Computed values

ilmenite-type O3SnZn was studied in DFT-PBEsol, where its volume equals 11.5 Å³/atom.